Relaxed structures from a DFT study of randomly placed V atoms on Ti sites in TiSi2 (Fddd); 2.9 per 100 lattice sites, or 9% of the Ti sites

They can include metastable forms, forms that only their symmetry keeps from distorting, and reference structures, such as a clean host or a free molecule. Many lattices were held, and may come from another functional. Learned potentials proposed many of the starting structures, and made any amorphous part.

A periodic cell (140 Si, 64 Ti and 6 V atoms), relaxed in PBEsol with the lattice free:
210
Lattice="-4.7436 -12.2197 4.2362 4.7474 4.0788 12.7288 -11.8618 8.1499 4.2428" pbc="T T T"
Si -1.206 -3.367 2.132
V -3.563 -2.035 2.129
Si -1.199 -0.714 2.112
Si -3.553 0.672 2.113
Si -4.719 -10.891 4.222
Ti -4.735 -8.147 4.231
Si -2.372 -6.814 4.247
Si -4.745 -5.397 4.243
Ti -7.117 -4.06 4.237
Si -4.746 -2.738 4.242
Si -2.389 -1.331 4.212
Ti -4.746 0.008 4.241
Ti -0.003 -0.006 4.224
Si -7.114 1.341 4.242
Si -2.373 1.334 4.236
Si -9.49 2.745 4.245
Si -4.74 2.75 4.241
Ti -7.118 4.089 4.24
Si -9.489 5.447 4.243
Ti -2.385 -4.07 4.251
Si -7.106 -1.33 4.272
Ti -5.921 -10.191 6.345
Si -3.55 -8.852 6.36
Si -8.293 -8.845 6.355
Si -10.671 -7.439 6.354
Si -5.925 -7.44 6.353
Ti -8.303 -6.094 6.357
Ti -3.553 -6.106 6.371
Si -1.189 -4.769 6.367
Si -10.675 -4.739 6.354
Si -5.932 -4.741 6.359
Si -8.301 -3.351 6.357
Si -3.579 -3.356 6.364
V -10.675 -2.04 6.371
V -5.934 -2.032 6.352
Ti -1.2 -2.031 6.355
Si -13.033 -0.709 6.366
Si -8.303 -0.717 6.367
Si -3.58 -0.711 6.352
Si -10.676 0.672 6.369
Si -5.938 0.673 6.37
Si -1.186 0.707 6.354
Ti -13.05 2.035 6.369
Ti -8.31 2.029 6.369
Ti -3.564 2.031 6.364
Ti 1.195 2.048 6.362
Si -10.684 3.37 6.367
Si -5.933 3.376 6.362
Si -1.182 3.369 6.364
Si -8.309 4.784 6.366
Si -3.557 4.78 6.362
Ti -10.683 6.108 6.367
Ti -5.937 6.12 6.359
Si -7.103 -2.74 8.445
Si -4.764 -1.339 8.449
Si -4.738 -9.484 8.471
Ti -7.11 -8.143 8.476
Ti -2.359 -8.149 8.48
Si -9.488 -6.807 8.478
Si -4.735 -6.82 8.482
Si -11.868 -5.385 8.474
Si -7.109 -5.405 8.485
Si -2.356 -5.414 8.514
V -14.22 -4.061 8.469
Ti -9.487 -4.063 8.471
Ti -4.738 -4.082 8.486
Si -2.372 -2.75 8.477
Si -11.861 -2.743 8.46
Si -14.225 -1.363 8.478
Si -9.499 -1.333 8.455
Si 0.001 -1.335 8.475
Ti -11.857 -0.005 8.497
Ti -7.133 -0.004 8.49
Ti -2.382 -0.012 8.473
Si -9.499 1.334 8.501
Si -4.756 1.33 8.492
Si -0.002 1.336 8.485
Si -11.869 2.743 8.49
Si -7.119 2.743 8.49
Si -2.369 2.736 8.488
Si 2.387 2.746 8.495
Ti -9.497 4.075 8.482
Ti -4.745 4.074 8.485
Ti 0.014 4.082 8.48
Si -11.873 5.408 8.489
Si -7.118 5.409 8.482
Si -2.37 5.411 8.482
Si -9.491 6.819 8.477
Si -3.534 -7.433 10.594
Ti -5.917 -6.11 10.601
V -1.17 -6.112 10.596
Si -13.059 -4.767 10.568
Si -8.299 -4.776 10.595
Si -3.537 -4.784 10.609
Si -15.403 -3.37 10.565
Si -10.668 -3.36 10.589
Si -5.927 -3.371 10.594
Si -1.184 -3.4 10.603
Ti -13.035 -2.024 10.6
Ti -8.306 -2.034 10.581
Ti -3.563 -2.04 10.593
Ti 1.183 -2.044 10.601
Si -10.662 -0.693 10.635
Si -5.938 -0.7 10.598
Si -1.189 -0.701 10.597
Si -13.043 0.713 10.612
Si -8.32 0.709 10.638
Si -3.559 0.705 10.603
Si 1.19 0.705 10.61
Ti -10.682 2.047 10.617
Ti -5.942 2.034 10.619
Ti -1.18 2.038 10.619
Si -8.312 3.372 10.604
Si -3.558 3.375 10.611
Si 1.193 3.375 10.609
Si -10.677 4.787 10.604
Si -5.931 4.779 10.61
Si -1.18 4.782 10.606
Ti -8.306 6.116 10.605
Ti -3.557 6.121 10.604
Si -10.681 7.452 10.598
Si -5.934 7.451 10.603
Si -8.299 8.858 10.606
Si -2.35 -6.808 12.688
Si -9.49 -5.402 12.716
Si -4.737 -5.401 12.721
Si -0.008 -5.405 12.692
Ti -11.861 -4.056 12.71
Ti -7.117 -4.062 12.718
Ti -2.369 -4.068 12.725
Si -14.232 -2.736 12.712
Si -9.487 -2.699 12.72
Si -4.746 -2.735 12.722
Si -0.001 -2.744 12.727
Si -11.846 -1.313 12.727
Si -7.141 -1.319 12.712
Si -2.375 -1.332 12.718
V -9.5 0.012 12.731
Ti -4.755 0.005 12.724
Ti 0 -0.001 12.725
Si -11.856 1.333 12.749
Si -7.139 1.328 12.738
Si -2.374 1.333 12.735
Si -9.491 2.713 12.734
Si -4.741 2.743 12.737
Ti -11.86 4.071 12.724
Ti -7.121 4.068 12.733
Ti -2.36 4.07 12.734
Ti 2.387 4.079 12.719
Si -9.489 5.41 12.725
Si -4.741 5.407 12.73
Si 0.012 5.409 12.72
Si -7.115 6.816 12.729
Si -2.368 6.814 12.729
Ti -4.743 8.148 12.728
Ti -9.488 8.152 12.726
Si -7.117 9.482 12.74
Si 2.363 1.34 12.761
Si 0.019 2.741 12.758
Si -1.168 -7.434 14.832
Ti -3.541 -6.103 14.832
Si -5.925 -4.767 14.842
Si -1.179 -4.763 14.837
Si -8.306 -3.358 14.843
Si -3.56 -3.358 14.843
Si 1.194 -3.357 14.841
Ti -5.939 -2.021 14.833
Ti -1.182 -2.021 14.843
Si -13.038 -0.664 14.849
Si -8.316 -0.691 14.815
Si -3.558 -0.693 14.844
Si -10.673 0.718 14.826
Si -10.683 3.366 14.849
Ti -1.175 6.113 14.849
Si -3.553 7.45 14.85
Ti -10.675 -2.022 14.85
Si 1.187 -0.669 14.852
Si -5.933 0.714 14.852
Si -1.167 0.72 14.851
Ti -8.302 2.047 14.863
Ti -3.552 2.043 14.869
Si -5.925 3.383 14.861
Si -1.166 3.367 14.857
Si -8.3 4.788 14.855
Si -3.549 4.786 14.851
Ti -5.925 6.122 14.852
Si -8.302 7.451 14.854
Si -5.923 8.862 14.851
Ti -8.295 10.197 14.869
Si -2.363 -5.398 16.959
Ti -4.739 -4.068 16.966
Si -7.112 -2.738 16.957
Si -2.369 -2.728 16.963
Si -9.485 -1.335 16.966
Si -4.747 -1.325 16.955
Ti -11.844 0.004 16.966
Ti -7.123 0.007 16.964
Si -9.485 1.338 16.968
Si -4.755 1.342 17.003
Si -7.097 2.746 17.006
Ti -9.485 4.073 16.971
Ti -4.733 4.079 16.978
Si -7.109 5.413 16.973
Si -9.491 6.818 16.968
Ti -7.119 8.165 16.98
Si -7.097 10.906 16.976
Ti -8.295 -2.021 19.083
Si -10.655 -0.691 19.116
Si -8.293 0.721 19.108
Ti -10.662 2.052 19.076

A periodic cell (140 Si, 64 Ti and 6 V atoms), relaxed in PBEsol with the lattice free:
210
Lattice="-11.8635 -4.0752 -0.004 2.3783 -12.2335 8.4944 -2.3684 8.1503 12.731" pbc="T T T"
Ti -10.676 -6.125 2.114
Si -8.307 -4.788 2.118
Si -10.68 -3.375 2.122
Si -5.925 -3.377 2.121
Si -1.192 -3.38 2.148
Ti -8.304 -2.044 2.12
Ti -3.554 -2.043 2.117
Si -5.931 -0.704 2.117
Si -1.186 -0.708 2.117
V -9.499 -8.155 4.249
Si -9.493 -5.446 4.244
Si 0 -5.399 4.248
Ti -11.862 -4.096 4.241
Ti -7.112 -4.089 4.244
Si -9.487 -2.752 4.24
Si -4.726 -2.756 4.238
Si 0.005 -2.763 4.245
Si -2.37 -1.368 4.241
Si -11.863 -1.341 4.245
Si -7.116 -1.341 4.244
Ti -4.741 -0.012 4.244
Si -2.372 1.326 4.246
Ti -4.746 -8.144 4.25
Si -7.129 -6.826 4.253
Si -2.373 -6.795 4.252
Si -4.73 -5.407 4.253
V -2.356 -4.081 4.251
Si -8.319 -8.857 6.334
Si -3.535 -3.377 6.334
Si -8.308 -11.527 6.361
Ti -10.683 -10.19 6.354
Ti -5.937 -10.188 6.351
Si -3.561 -8.852 6.364
Si 1.191 -8.857 6.362
Si -10.678 -7.451 6.36
Si -5.934 -7.449 6.373
Si -1.184 -7.441 6.367
Ti -8.311 -6.121 6.369
Ti -3.549 -6.109 6.373
Si -10.669 -4.789 6.363
Si -5.925 -4.78 6.369
Si -1.177 -4.782 6.365
Si -8.295 -3.379 6.364
Ti -10.674 -2.046 6.362
Ti -5.919 -2.047 6.362
Ti -1.174 -2.039 6.359
Si -8.3 -0.709 6.37
Si -3.549 -0.705 6.368
Si -10.689 0.701 6.398
Si -5.931 0.698 6.371
Si -1.179 0.705 6.361
Ti -3.55 2.041 6.372
Si -1.172 3.371 6.394
Si -9.486 -14.973 8.491
Si -7.118 -13.566 8.492
Si -2.367 -13.574 8.49
Ti -9.494 -12.225 8.488
Ti -4.743 -12.237 8.488
Ti 0.009 -12.23 8.494
Si -7.121 -10.898 8.481
Si -2.368 -10.897 8.489
Si -9.512 -9.481 8.473
Si -4.751 -9.49 8.486
Si 0.001 -9.489 8.49
Ti -7.131 -8.153 8.48
Ti -2.37 -8.149 8.49
Si -9.508 -6.827 8.485
Si -4.744 -6.821 8.492
Si 0.002 -6.793 8.489
Si -11.861 -5.438 8.484
Si -7.116 -5.41 8.49
Si -2.353 -5.401 8.488
Ti -9.492 -4.074 8.486
Ti -4.73 -4.075 8.48
V 0.002 -4.075 8.473
Si -11.86 -2.715 8.485
Si -7.116 -2.737 8.489
Si -2.35 -2.747 8.479
Si -9.507 -1.326 8.485
Si -4.739 -1.331 8.488
V -11.858 -0.008 8.487
Ti -7.127 0.004 8.5
Ti -2.359 -0.001 8.489
Si -9.517 1.325 8.524
Si -4.742 1.331 8.491
Si -7.12 2.741 8.493
Si -2.354 2.743 8.495
Ti -4.733 4.071 8.494
Si -8.298 -12.933 10.61
Si -5.933 -11.529 10.616
Si -1.184 -11.529 10.614
Ti -8.313 -10.185 10.603
Ti -3.559 -10.194 10.613
Ti 1.189 -10.194 10.616
Si -10.69 -8.852 10.573
Si -5.933 -8.857 10.605
Si -1.184 -8.859 10.617
Si -3.556 -7.451 10.615
Si -8.306 -7.446 10.607
Si 1.182 -7.445 10.62
Ti -10.675 -6.106 10.607
Ti -5.931 -6.115 10.611
Ti -1.185 -6.117 10.611
Si -8.301 -4.771 10.607
Si -3.552 -4.785 10.609
Si -10.673 -3.362 10.61
Si -5.927 -3.373 10.608
Si -1.169 -3.376 10.578
Ti -8.304 -2.022 10.611
Ti -3.551 -2.046 10.609
Si -10.677 -0.672 10.584
Si -5.926 -0.704 10.613
Si -1.177 -0.709 10.613
Si -13.015 0.71 10.582
Si -8.319 0.715 10.625
Si -3.552 0.698 10.61
V -10.673 2.04 10.616
Ti -5.93 2.038 10.615
Ti -1.173 2.039 10.614
Si -8.315 3.364 10.612
Si -3.542 3.369 10.619
Si -5.928 4.778 10.613
Ti -3.541 6.104 10.606
Ti -7.117 -12.242 12.748
Si -9.488 -10.902 12.735
Si -4.743 -10.9 12.743
Si -7.116 -9.493 12.737
Si -2.368 -9.498 12.741
Ti -9.493 -8.158 12.722
Ti -4.741 -8.155 12.734
Ti 0.009 -8.163 12.747
Si -7.116 -6.827 12.732
Si -2.367 -6.822 12.739
Si -9.483 -5.415 12.732
Si -4.742 -5.41 12.733
Si 0 -5.416 12.733
Ti -11.854 -4.076 12.73
Ti -7.108 -4.082 12.729
Ti -2.369 -4.072 12.728
Si -9.476 -2.749 12.726
Si 0.005 -2.743 12.728
Si -11.853 -1.334 12.735
Si -2.373 -1.333 12.73
Ti -9.488 -0.011 12.744
Ti -4.742 0 12.732
Si -11.843 1.334 12.706
Si -7.113 1.324 12.74
Si -2.366 1.334 12.733
Si -9.495 2.731 12.718
Si -4.734 2.736 12.742
Ti -11.856 4.074 12.733
Ti -7.111 4.061 12.738
Ti -2.351 4.08 12.739
Si -9.488 5.399 12.73
Si -4.737 5.406 12.729
Si -2.366 6.819 12.731
Si -4.751 -2.739 12.757
Si -7.103 -1.341 12.759
Si -10.666 -4.783 14.849
Si -8.28 -3.368 14.846
Ti -10.665 -2.042 14.847
Si -3.567 -0.712 14.849
Ti -10.667 -10.19 14.859
Ti -5.939 -10.199 14.875
Si -8.301 -8.861 14.853
Si -3.553 -8.86 14.863
Si -5.922 -7.452 14.857
Si -10.67 -7.445 14.853
Si -1.176 -7.449 14.862
Ti -8.292 -6.111 14.853
Ti -3.553 -6.11 14.861
Si -1.181 -4.779 14.855
Si -5.921 -4.75 14.854
Si -3.565 -3.364 14.856
V -5.926 -2.036 14.853
Ti -1.184 -2.035 14.851
Si -13.031 -0.712 14.878
Si -8.282 -0.713 14.86
Si -10.676 0.695 14.884
Si -5.921 0.677 14.857
Si -1.176 0.704 14.85
Ti -8.299 2.027 14.863
Ti -3.549 2.031 14.86
Si -5.911 3.37 14.886
Si -7.1 -2.738 16.947
Si -4.753 -1.335 16.948
Si -9.471 -9.528 17.011
Ti -7.112 -8.161 16.98
Si -9.479 -6.826 16.971
Si -4.733 -6.825 16.982
Si 0.031 -6.837 16.98
Si -11.855 -5.419 16.972
Si -7.106 -5.41 16.98
Si -2.358 -5.421 16.986
Ti -9.479 -4.072 16.967
Ti -4.735 -4.078 16.979
Ti 0.02 -4.094 16.984
Si -11.858 -2.714 16.966
Si -2.363 -2.747 16.975
Si -9.5 -1.328 16.968
Ti -2.372 0.004 16.97
Si -10.646 -8.874 19.108
Si -8.294 -7.483 19.104
Ti -10.666 -6.127 19.096
Ti -5.926 -6.127 19.1
Si -8.297 -4.784 19.091
Si -3.543 -4.787 19.102
Si -5.926 -3.378 19.094
Si -1.175 -3.381 19.102
Ti -3.556 -2.036 19.09

A periodic cell (140 Si, 64 Ti and 6 V atoms), relaxed in PBEsol with the lattice free:
210
Lattice="-11.8626 -0.0023 -4.2403 -2.3778 -12.2358 8.489 -2.3749 8.1555 12.7317" pbc="T T T"
Ti -10.682 -2.047 -2.12
Si -8.303 -0.71 -2.122
Si -10.675 0.706 -2.122
Si -11.879 -5.424 -0.025
Ti -9.5 -4.088 -0.001
Si -11.869 -2.751 0.008
Si -7.117 -2.752 0.002
Si -9.491 -1.342 0.003
Si -4.746 -1.341 0.001
Ti -11.861 0.003 0.006
Ti -7.122 0.005 0
Ti -2.371 0.002 -0.003
Si -9.493 1.36 0.005
Si -13.05 -7.449 2.122
Ti -10.684 -6.121 2.121
Si -13.056 -4.785 2.12
Si -8.308 -4.791 2.123
Si -10.682 -3.375 2.123
Si -5.931 -3.389 2.125
Ti -3.557 -2.053 2.124
Ti -13.056 -2.044 2.128
Ti -8.306 -2.046 2.127
Si -10.681 -0.71 2.129
Si -5.931 -0.702 2.122
Si -1.188 -0.699 2.123
Si -13.052 0.7 2.135
Si -8.31 0.708 2.128
Si -3.56 0.709 2.12
Ti -10.679 2.037 2.129
Ti -5.937 2.051 2.11
Si -13.046 3.374 2.126
Si -11.853 -9.487 4.249
Si -11.849 -6.837 4.246
Si -4.75 -5.411 4.247
Ti -11.868 -4.091 4.246
Ti -2.375 -4.082 4.245
Si -4.751 -2.745 4.249
Si -2.377 -1.334 4.247
Ti -4.747 0.006 4.246
Si -7.12 1.337 4.24
Si -2.369 1.336 4.245
Si -9.491 2.742 4.243
Si -4.742 2.749 4.241
Ti -11.855 4.079 4.235
V -9.498 -8.161 4.251
Si -7.138 -6.83 4.255
Si -9.494 -5.45 4.251
Ti -7.124 -4.087 4.252
Si -9.495 -2.753 4.251
Si -11.869 -1.342 4.25
Si -7.123 -1.338 4.251
Ti -9.495 -0.005 4.254
Si -11.87 1.331 4.26
Si -8.324 -8.863 6.334
Si -8.31 -11.531 6.364
Ti -10.683 -10.203 6.364
Ti -5.941 -10.191 6.354
Si -13.039 -8.86 6.394
Si -3.564 -8.861 6.364
Si -10.68 -7.456 6.364
Si -5.94 -7.453 6.367
Ti -13.052 -6.128 6.358
Ti -8.312 -6.128 6.382
Ti -3.565 -6.121 6.365
Si -10.681 -4.795 6.372
Si -5.936 -4.782 6.377
Si -13.06 -3.385 6.369
Si -8.307 -3.379 6.378
Si -3.564 -3.373 6.369
Ti -10.686 -2.054 6.376
Ti -5.934 -2.04 6.374
Si -13.059 -0.716 6.377
Si -8.309 -0.708 6.377
Si -3.56 -0.702 6.371
Si -10.686 0.696 6.381
Si -5.938 0.708 6.372
Ti -13.068 2.027 6.389
Ti -8.309 2.036 6.369
Ti -3.559 2.041 6.37
Si -10.684 3.369 6.366
Si -5.932 3.376 6.358
Si -13.046 4.777 6.362
Si -8.3 4.784 6.36
Si -7.125 -10.903 8.479
Si -2.372 -10.898 8.488
Si -14.225 -9.487 8.497
Si -9.515 -9.488 8.477
Si -4.757 -9.49 8.482
V -11.864 -8.158 8.48
Ti -7.133 -8.158 8.476
Ti -2.375 -8.149 8.494
Si -14.226 -6.828 8.482
Si -9.511 -6.836 8.488
Si -4.762 -6.822 8.513
Si -11.874 -5.447 8.484
Si -7.112 -5.42 8.52
Si -2.384 -5.414 8.483
Ti -14.257 -4.076 8.491
Ti -9.493 -4.095 8.498
Ti -4.751 -4.081 8.491
Si -11.872 -2.751 8.5
Si -7.123 -2.756 8.496
Si -2.377 -2.746 8.49
Si -14.264 -1.333 8.488
Si -9.5 -1.349 8.504
Si -4.744 -1.336 8.496
Ti -11.884 -0.004 8.506
Ti -7.118 -0.007 8.504
Ti -2.38 0 8.502
Si -14.27 1.321 8.529
Si -9.496 1.329 8.496
Si -4.75 1.333 8.496
Si -11.871 2.738 8.495
Si -7.12 2.741 8.492
Si -2.37 2.748 8.496
Ti -14.24 4.07 8.489
Ti -9.493 4.077 8.489
Ti -4.744 4.088 8.483
Si -11.863 5.413 8.486
Si -7.117 5.418 8.481
Si -2.365 5.414 8.481
Si -14.236 6.821 8.489
Si -9.487 6.822 8.487
Ti -3.559 -10.183 10.612
Si -10.695 -8.857 10.579
Si -5.936 -8.823 10.604
Si -13.041 -7.452 10.578
Si -8.295 -7.439 10.599
Si -3.574 -7.438 10.609
Ti -10.676 -6.115 10.607
V -5.935 -6.114 10.611
Si -13.051 -4.778 10.61
Si -8.294 -4.784 10.617
Si -3.574 -4.792 10.605
Si -10.677 -3.37 10.613
Si -5.932 -3.401 10.613
Ti -3.575 -2.051 10.62
Ti -13.071 -2.031 10.614
Ti -8.292 -2.041 10.63
Si -10.679 -0.705 10.623
Si -5.924 -0.707 10.645
Si -13.078 0.711 10.625
Si -8.306 0.704 10.623
Si -3.575 0.7 10.645
Ti -10.689 2.03 10.62
Ti -5.93 2.033 10.622
Si -13.069 3.362 10.611
Si -8.307 3.372 10.614
Si -3.565 3.37 10.61
Si -10.681 4.779 10.614
Si -5.935 4.784 10.612
Ti -8.306 6.114 10.608
Ti -3.557 6.112 10.606
Si -5.93 7.454 10.603
Ti -9.491 -8.15 12.715
Ti -4.744 -8.149 12.73
Si -11.866 -6.823 12.723
Si -7.111 -6.821 12.701
Si -14.241 -5.415 12.728
Si -9.489 -5.415 12.731
Si -4.764 -5.409 12.699
Ti -11.861 -4.079 12.732
Ti -7.115 -4.072 12.734
Si -14.241 -2.755 12.737
Si -9.486 -2.746 12.735
Si -11.868 -1.346 12.74
Ti -14.251 -0.013 12.735
V -4.751 -0.006 12.73
Si -11.872 1.324 12.744
Si -7.102 1.315 12.734
Si -9.492 2.732 12.743
Ti -7.108 4.058 12.739
Si -4.743 5.403 12.728
Si -4.767 -2.72 12.768
Si -7.093 -1.331 12.769
Ti -9.486 -0.01 12.752
Si -4.736 2.705 12.766
Si -5.933 -7.448 14.846
Ti -8.298 -6.111 14.845
Ti -3.563 -6.11 14.837
Si -3.592 -0.684 14.826
Si -5.907 0.68 14.826
Ti -13.051 -6.116 14.85
Si -15.424 -4.78 14.858
Si -10.674 -4.782 14.855
Si -5.933 -4.749 14.852
Si -13.047 -3.369 14.852
Si -8.291 -3.366 14.853
Si -3.583 -3.358 14.857
Ti -15.423 -2.036 14.854
Ti -10.671 -2.039 14.852
V -5.934 -2.035 14.86
Si -13.04 -0.704 14.884
Si -8.289 -0.716 14.863
Si -10.692 0.698 14.889
Ti -8.299 2.013 14.862
V -3.569 2.029 14.859
Si -5.918 3.353 14.863
Si -3.563 4.749 14.854
Si -4.76 -1.333 16.949
Si -4.745 1.328 16.949
Si -7.119 -5.407 16.976
Ti -14.234 -4.073 16.977
Ti -9.489 -4.065 16.97
Ti -4.751 -4.072 16.976
Si -11.863 -2.715 16.972
Si -7.113 -2.736 16.952
Si -9.505 -1.325 16.972
Ti -7.116 0.006 16.969
Si -5.936 -3.371 19.094
